First-principles data

Compound; System; Functional; Remark; Result
subsurface interstitial F under the Si-terminated hexagonal MoSi2(10-11) surface; the most weakly bound atom of an adsorbed layer of 9.8 F atoms/nm² (7 per cell), with the others left on the surface, most stable site up to 2.15 Å deep; rev-vdW-DF2; a whole plane shifted sideways, so it may depend on the slab's size; "lowest of the three F normal-mode frequencies in a rigid host 248 cm^-1; F vib. freq. (fixed host, 2nd highest of 3 modes) 328 cm^-1; F vibrational frequency (highest of three modes, frozen lattice) 399 cm^-1"
transition state for diffusion of F into the Al-terminated θ-CuAl2(001) surface; most weakly bound F adatom at a coverage of 5.5 atoms/nm² (4 per cell), the rest remaining adsorbed, between its most stable surface site and its most stable subsurface site within 2.15 Å of the surface; rev-vdW-DF2; the saddle leads to a state with another adatom moved; "ν_⊥(F) (lower of two modes perpendicular to the path, fixed host) 225 cm^-1; higher frequency of the two F modes orthogonal to the reaction coordinate in a rigid host 232 cm^-1"
atomic F adsorbate on the CoSi2 (110) facet terminated by both Co and Si; fluorine in the energetically favored site, area density 1.2 nm⁻²; rev-vdW-DF2; -; "lowest of the three F normal-mode frequencies in a rigid host 100 cm^-1; F vib. freq. (fixed host, 2nd highest of 3 modes) 120 cm^-1; F vibrational frequency (highest of three modes, frozen lattice) 561 cm^-1"